DFT results

Task: estimate the DFT (r2SCAN) result for an H atom (of a hydroxyl; nearest O at 0.987 and 2.00 Å; its O has Zn at 2.01 Å (which has 4 O), In at 2.28 Å (6 O), In at 2.30 Å (5 O)) at interstitial H (charge +1; as a hydroxyl; nearest metals Zn at 2.4 Å, In at 2.6 Å, In at 2.7 Å, Zn at 2.9 Å and Zn at 3.0 Å) in amorphous InGaZnO₄ quenched at 3 K/ps (remark: such values missed their lab check, which had only other elements; a learned potential made the glass).
Answer: quadrupole coupling C_Q of ²H 0.235 MHz and field-gradient asymmetry η 0.04